{"formula": "monoclinic La2Ni2O5", "sg": "C2/c", "xc": "r2SCAN+U", "computed band gap [eV]": 2.29}
{"formula": "tetragonal Ag2GeO3", "sg": "I4/m", "xc": "DFT-r2SCAN", "net moment [μB per atom]": 0.00}
{"formula": "tetragonal Sc2Ge2O7", "sg": "P41212", "xc": "DFT-HSE06", "computed band gap [eV]": 5.93}
{"formula": "(211)-oriented tetragonal La4NiBi2 surface", "sg": "I-42d", "case": "NSP calculation", "xc": "DFT-PBEsol", "surface energy [J/m²]": 0.82}
{"formula": "triclinic Zn7Mo16TcO56", "sg": "P1", "xc": "DFT-r2SCAN", "remark": "the magnetic order is undecided", "largest atomic moment [μB]": 1.81, "magnetisation [T]": 0.02, "lead of parallel spins over the best other order [meV per magnetic atom]": 0.0}
{"formula": "(101)-oriented tetragonal Na3TaSe4 surface", "sg": "P-421c", "xc": "r2SCAN+rVV10", "ionization potential [eV]": 4.73}
{"formula": "Hf5FeSb2", "sg": "I4/mcm", "xc": "DFT-r2SCAN", "net moment [μB per atom]": 0.32}
{"formula": "FePt2Zn", "sg": "I4/mmm", "xc": "DFT-r2SCAN", "shear modulus [GPa]": 86, "Young's modulus [GPa]": 227}
{"formula": "triclinic La16Ir15SbO48", "sg": "P-1", "xc": "r2SCANh", "density [g/cm³]": 9.73, "energy above competing phases [meV/atom]": 78}
{"formula": "monoclinic Ni3Ge2Si", "sg": "P21/c", "xc": "DFT-r2SCAN", "bulk modulus [GPa]": 158}
{"formula": "monoclinic MoSi2O7", "sg": "Cm", "xc": "r2SCAN+U", "shear modulus [GPa]": 24, "Young's modulus [GPa]": 53}
{"formula": "Nb5C4N", "sg": "I4/m", "xc": "DFT-r2SCAN", "net moment [μB per atom]": 0.00}